DFT-PBEsol gives Al6 cluster adsorbed on the bare TiN(111) surface with Ti termination (most stable configuration found, no reaction with the surface) (remark: the same calculation in r2SCAN+rVV10 missed its lab check; includes a change of the slab's own moment; a larger cell may hold a lower, longer shape; the slab's magnetism may be an artefact) an energy required to detach a single atom from the cluster onto the bare surface as an isolated adatom of 1.01 eV. DFT-PBEsol predicts that a cluster of 6 Cu atoms on Si(100)-(2×1) whose dimers each bear one NH2 group and one H atom, with the NH2 groups confined to one side of the row (most stable configuration found, no reaction with the surface) (remark: the same calculation in r2SCAN+rVV10 missed its lab check; an atom lies within the surface; may include a change of the surface itself; includes the cost of raising sunken adatoms to the surface; a larger cell may hold a lower, longer shape; rests on an intact structure that is metastable against reacting with the surface) has an energy required to detach a single atom from the cluster onto the bare surface as an isolated adatom of 0.56 eV. r2SCAN+rVV10 gives a 3-atom ruthenium cluster on the α-cristobalite SiO2(101) surface functionalized with 4.9 Si-CH3 groups/nm² (most stable configuration found, no reaction with the surface) (remark: this method missed its lab check; may include a change of the surface itself; rests on an intact structure that is metastable against reacting with the surface) an energy required to detach a single atom from the cluster onto the bare surface as an isolated adatom of 3.39 eV.